Simulation summary

According to DFT (PBEsol), ZnGeN$_2$ (space group Pmc2$_1$) (temperature: 300, grain: 20) has a lattice thermal conductivity along c at 300 K by the Boltzmann equation in PBEsol of 74.22 W/(m K).
At the DFT (r2SCAN) level, a HoPt$_7$Ge$_2$(118) slab (space group I4/mmm) shows a work function of 5.0 eV.
According to hybrid DFT (HSE06), Rb$_2$PtAs$_2$ (space group Cmcm) has a calculated band gap of 1.2 eV.
At the r2SCAN+rVV10 level, a La$_4$As$_3$(211) slab (space group I$\bar{4}$3d) shows a surface energy of 1.1 J/m2.
According to hybrid DFT (HSE06), K$_3$B$_2$As$_3$ (space group Cmcm) has a calculated band gap of 1.6 eV.
At the DFT (r2SCAN) level, BeWN$_2$ (space group P6$_3$mc) (temperature: 300) shows a lattice thermal conductivity in its best direction at 300 K by the Boltzmann equation in r2SCAN of 46.36 W/(m K), a mean lattice thermal conductivity with one isotope of each element at 300 K by the Boltzmann equation in r2SCAN of 43.64 W/(m K), a share of the heat-carrying phonons' scattering that is by four-phonon collisions at 300 K by the Boltzmann equation in r2SCAN of 3.4 %, a free path beyond which half of the heat is carried at 300 K by the Boltzmann equation in r2SCAN of 76.1 nm, a lattice thermal conductivity along a at 300 K by the Boltzmann equation in r2SCAN of 46.36 W/(m K) and a lattice thermal conductivity along b at 300 K by the Boltzmann equation in r2SCAN of 46.36 W/(m K).
At the r2SCAN+rVV10 level, In3SbTe2 (space group Immm) shows a volume of 29 Å³/atom.
At the Boltzmann equation in r2SCAN level, YPtSb (space group F$\bar{4}$3m) (temperature: 300) shows a mean lattice thermal conductivity at 300 K by the Boltzmann equation in r2SCAN of 4.18 W/(m K), a lattice thermal conductivity in its worst direction at 300 K by the Boltzmann equation in r2SCAN of 4.18 W/(m K), a ratio of the best direction's lattice thermal conductivity to the worst's at 300 K by the Boltzmann equation in r2SCAN of 1.00, a mean width of the phonons, as a share of their frequency, at 300 K by the Boltzmann equation in r2SCAN of 1.27 % and a share of the lattice thermal conductivity that is tunnelling between modes at 300 K by the Boltzmann equation in r2SCAN of 1.13 %.